Ag on Cd's site in Li2CdSiSe4 (P-421m) was studied in r2SCAN, against HSE06's band edges, where its dopant acceptor ionisation energy from the valence-band edge equals 0.75 eV and its energy separation between the deepest defect level and the nearest band edge equals 0.75 eV.